## Ag2CdGeTeSe3 (Cm), holes
HSE06 + SOC results
Seebeck coefficient at 300 K (doping 1e+18 per cm³): 431 μV/K
Seebeck coefficient at 300 K (doping 1e+19 per cm³): 246 μV/K
Seebeck coefficient at 300 K (doping 1e+20 per cm³): 116 μV/K
Seebeck coefficient at 300 K (doping 1e+21 per cm³): 57 μV/K

## BiWSbO6 (C2), electrons
HSE06 + SOC results
Seebeck coefficient at 300 K (doping 1e+18 per cm³): -534 μV/K
Seebeck coefficient at 300 K (doping 1e+19 per cm³): -336 μV/K
Seebeck coefficient at 300 K (doping 1e+20 per cm³): -142 μV/K
Seebeck coefficient at 300 K (doping 1e+21 per cm³): -34 μV/K

## IrSSb (Pca21), positive charge carriers (holes)
r²SCAN + SOC results
remark: The undoped crystal's own electrons and holes change the coefficient by 10 μV/K or more up to 10¹⁸ per cm³ at 900 K, and the second set's often at heavier doping and lower temperature too. Those values hang on the gap, and on giving electrons and holes the same relaxation time. r2SCAN usually makes a gap too narrow. HSE06 gives these bands a gap of 1.79 eV
Seebeck coefficient at 300 K (doping 1e+18 per cm³): 638 μV/K
Seebeck coefficient at 300 K (doping 1e+19 per cm³): 441 μV/K
Seebeck coefficient at 300 K (doping 1e+20 per cm³): 259 μV/K
Seebeck coefficient at 300 K (doping 1e+21 per cm³): 111 μV/K

## BiO4Ta (I41/a), positive charge carriers (holes)
r²SCAN + SOC results
Seebeck coefficient at 300 K (doping 1e+18 per cm³): 678 μV/K
Seebeck coefficient at 300 K (doping 1e+19 per cm³): 480 μV/K
Seebeck coefficient at 300 K (doping 1e+20 per cm³): 283 μV/K
Seebeck coefficient at 300 K (doping 1e+21 per cm³): 102 μV/K

## LaTiO2N (I212121), holes
HSE06 + SOC results
Seebeck coefficient at 300 K (doping 1e+18 per cm³): 607 μV/K
Seebeck coefficient at 300 K (doping 1e+19 per cm³): 409 μV/K
Seebeck coefficient at 300 K (doping 1e+20 per cm³): 216 μV/K
Seebeck coefficient at 300 K (doping 1e+21 per cm³): 51 μV/K

## ordered Cd0.5Zn0.5O (P-4m2), n-type conduction
HSE06 + SOC results
Seebeck coefficient at 300 K (doping 1e+18 per cm³): -285 μV/K
Seebeck coefficient at 300 K (doping 1e+19 per cm³): -116 μV/K
Seebeck coefficient at 300 K (doping 1e+20 per cm³): -31 μV/K

## C10H8CdCl2N2 (Pban), electrons
r²SCAN + SOC results
remark: The electrons are so heavy that they may hop rather than move in bands, which the calculation assumes
Seebeck coefficient at 300 K (doping 1e+18 per cm³): -697 μV/K
Seebeck coefficient at 300 K (doping 1e+19 per cm³): -499 μV/K
Seebeck coefficient at 300 K (doping 1e+20 per cm³): -301 μV/K
Seebeck coefficient at 300 K (doping 1e+21 per cm³): -101 μV/K

## Mg3V2O8 (Cmce), electrons
HSE06 + SOC results
remark: The electrons are so heavy that they may hop rather than move in bands, which the calculation assumes
Seebeck coefficient at 300 K (doping 1e+18 per cm³): -741 μV/K
Seebeck coefficient at 300 K (doping 1e+19 per cm³): -543 μV/K
Seebeck coefficient at 300 K (doping 1e+20 per cm³): -345 μV/K
Seebeck coefficient at 300 K (doping 1e+21 per cm³): -157 μV/K

## Na3MgHP2O8 (P-1), electrons
r²SCAN + SOC results
Seebeck coefficient at 300 K (doping 1e+18 per cm³): -402 μV/K
Seebeck coefficient at 300 K (doping 1e+19 per cm³): -211 μV/K
Seebeck coefficient at 300 K (doping 1e+20 per cm³): -67 μV/K

## BiScTe3 (R3m), holes
HSE06 + SOC results
Seebeck coefficient at 300 K (doping 1e+18 per cm³): 40 μV/K
Seebeck coefficient at 300 K (doping 1e+19 per cm³): 86 μV/K
Seebeck coefficient at 300 K (doping 1e+20 per cm³): 67 μV/K

## D022 Al3Nb, positive charge carriers (holes)
r²SCAN + SOC results
remark: The undoped crystal's own electrons and holes change the coefficient by 10 μV/K or more up to 10²¹ per cm³ at 300 K, up to 10²¹ at 600 K and up to 10²¹ at 900 K, and the second set's often at heavier doping and lower temperature too. Those values hang on the overlap, and on giving electrons and holes the same relaxation time. HSE06 gives these bands no gap
Seebeck coefficient at 300 K (doping 1e+18 per cm³): 1 μV/K
Seebeck coefficient at 300 K (doping 1e+19 per cm³): 2 μV/K
Seebeck coefficient at 300 K (doping 1e+20 per cm³): 5 μV/K
Seebeck coefficient at 300 K (doping 1e+21 per cm³): 36 μV/K

## half-Heusler BiNiY, positive charge carriers (holes)
HSE06 + SOC results
Seebeck coefficient at 300 K (doping 1e+18 per cm³): 190 μV/K
Seebeck coefficient at 300 K (doping 1e+19 per cm³): 203 μV/K
Seebeck coefficient at 300 K (doping 1e+20 per cm³): 68 μV/K

## half-Heusler NiSnZr, positive charge carriers (holes)
HSE06 + SOC results
Seebeck coefficient at 300 K (doping 1e+18 per cm³): 608 μV/K
Seebeck coefficient at 300 K (doping 1e+19 per cm³): 410 μV/K
Seebeck coefficient at 300 K (doping 1e+20 per cm³): 214 μV/K
Seebeck coefficient at 300 K (doping 1e+21 per cm³): 59 μV/K

## 3R-MoSeS (R3m), holes
HSE06 + SOC results
Seebeck coefficient at 300 K (doping 1e+18 per cm³): 459 μV/K
Seebeck coefficient at 300 K (doping 1e+19 per cm³): 265 μV/K
Seebeck coefficient at 300 K (doping 1e+20 per cm³): 100 μV/K
Seebeck coefficient at 300 K (doping 1e+21 per cm³): 28 μV/K

## Bi6O8S (R-3), holes
HSE06 + SOC results
Seebeck coefficient at 300 K (doping 1e+18 per cm³): 663 μV/K
Seebeck coefficient at 300 K (doping 1e+19 per cm³): 466 μV/K
Seebeck coefficient at 300 K (doping 1e+20 per cm³): 280 μV/K
Seebeck coefficient at 300 K (doping 1e+21 per cm³): 122 μV/K

## CNa2S3 (C2/c), n-type conduction
HSE06 + SOC results
Seebeck coefficient at 300 K (doping 1e+18 per cm³): -551 μV/K
Seebeck coefficient at 300 K (doping 1e+19 per cm³): -354 μV/K
Seebeck coefficient at 300 K (doping 1e+20 per cm³): -170 μV/K
Seebeck coefficient at 300 K (doping 1e+21 per cm³): -43 μV/K